With r²SCAN+rVV10, we obtain for a 2-atom W cluster on monolayer 1T-PtSe2 (unreacted with the surface) (remark: this method missed its lab check; rests on an intact structure that is metastable against reacting with the surface; the flat form isn't level) an energy of the heaped or upright form less the flat-lying form of 0.50 eV.

With PBEsol, we obtain for polar orthorhombic (Pca21) HfO2 with Al on 6.25% of the cation sites and Nb on 6.25% of the cation sites ((001) film at 0% biaxial strain, one quasi-random Hf28Al2Nb2O64 cell) (remark: not checked against measurements) a mean static k value at fixed strain of 23.5, an ε_⊥ (static, normal to the film plane, fixed strain) of 24.4, a mean high-frequency relative permittivity of 5.19, a static dielectric constant along the long a axis at fixed strain of 20.1, an ε_b at fixed strain (static) of 25.9 and a polar-axis (c) static dielectric constant, strain-clamped of 24.4.